Calculated properties

Au2 Mo1 Pd2 [P3̄m1] / OFR2 / density of states within about 0.2 eV of the Fermi level: 0.789 states/eV per atom